DFT results

Calculations on chalcopyrite CuBSe2 (space group I-42d) (+3% uniaxial strain along [110], other dimensions held) with MS-PBEl yield a calculated smallest direct gap of 1.651 eV.

Calculations on cubic Cs$_{2}$NaAlF$_{6}$ (space group Fm$\bar{3}$m) with PET-OMat-S (machine-learned potential) yield a lowest zone-center optical phonon frequency (negative if imaginary) of 78.86 1/cm.

Calculations on TiWVC$_{3}$ (space group P3m1) (biaxially strained by +1% in the (10$\bar{1}$0) plane, cell otherwise fixed) with rev-vdW-DF2 yield a DOS within ~0.2 eV of E$_{F}$ of 0.494 states/eV per atom.

With DFT (PBEsol), we obtain for Ru$_{3}$Rh$_{2}$Ag (space group P3m1) a bulk modulus of 267 GPa.